Q: What does SevenNet-l3i5 (machine-learned potential) give for CoNiGe₄ (cobalt nickel germanide) (space group #166)?
A: The formation energy per atom is -0.20 eV per atom.

Q: What does DFT (PBE) give for NaCuCl2 (space group P4/mmm)?
A: The volume per atom is 19.5 Å3/atom.

Q: What does DFT (PBEsol) give for PbAsO3 (space group Fm-3m)?
A: The calculated energy band gap is 0.53 eV.

Q: What does DFT (PBEsol) give for CdZnS₂ (cadmium zinc sulfide) (space group #156) ((0001) biaxial strain, ε = +3%)?
A: The hole eff. mass (directional harmonic avg.) is 0.369 m₀, the ΔE vs. the undeformed cell is 13.03 meV/atom and the average in-plane stress (σxx + σyy)/2 (tensile > 0) is 3.228 GPa.

Q: What does r2SCAN meta-GGA give for Nb₃C₂ (niobium carbide) (space group #194) (in the Zr₃C₂ lattice)?
A: The calculated energy band gap is 0.00 eV.

Task: estimate the DFT-LDA result for Al5P2As3 (space group R3m).
Answer: electron band mass 0.31 m₀

Task: estimate the PBEsol+U result for Zn₂SeTe (space group #156).
Answer: volume per atom 24.4 Å3/atom

Q: What does MACE-MPA-0 (machine-learned potential) give for RbLaHf2O6 (space group P4/mmm)?
A: The formation energy per atom is -3.43 eV per atom.

Task: estimate the optB86b-vdW result for beryllium (Be) (space group #194) ((0001) biaxial strain, ε = +1.6%).
Answer: calculated energy band gap 0.00 eV
Experimentally, unstrained Be (P63/mmc) has a band gap of 0 eV (a metal, no gap).

Task: estimate the DFT (PBEsol) result for PdCoOTe (space group #160).
Answer: net spin moment 0.58 μB/atom

Q: What does DFT (PBEsol) give for MgScS₂I (space group #119) (remark: without LO-TO splitting)?
A: The maximum zone-center phonon frequency (no LO-TO splitting) is 377 cm^-1.

Task: estimate the CHGNet 0.3.0+D3(BJ) (machine-learned potential) result for InB₃P₄ (space group #215).
Answer: volume per atom 14.0 Å3/atom

Task: estimate the PET-MAD-S 1.6 (machine-learned potential) result for Hg₂NI (space group #160) (under 2 GPa pressure).
Answer: volume per atom 24.8 Å3/atom

Task: estimate the SevenNet-l3i5 (machine-learned potential) result for HfZrNb₂O₈ (hafnium zirconium niobium oxide) (space group #6) (remark: doubtful: it relaxed to a cell whose proportions differ from the given one's by over 8%; without LO-TO splitting).
Answer: maximum zone-center phonon frequency (no LO-TO splitting) 616 cm^-1

Task: estimate the SevenNet-0 (machine-learned potential) result for Rb₄ZrPtBr₁₂ (rubidium zirconium platinum bromide) (space group #164).
Answer: elastic stiffness c11 18.48 GPa, elastic stiffness c12 8.47 GPa, elastic stiffness c13 3.07 GPa, elastic stiffness c33 9.66 GPa and elastic stiffness c44 -1.08 GPa

Q: What does DFT (PBEsol) give for Co₅Pd₂SiGe₃ (space group #187) (under 6 GPa pressure)?
A: The net spin moment is 0.26 μB/atom.